## Ti2Pt2Pd [P4/mbm], neutral Ti vacancy, 30-atom cell
r2SCAN results
density of states within about 0.4 eV of the Fermi energy: 0.670 states/eV per atom

## alpha-PbO2-type SnO2 [Pbcn]
r2SCAN results
ΔE_f: -1.9 eV per atom
measured: SnO2 (tetragonal, P42/mnm): formation enthalpy = -580.7 kJ/mol (298 K)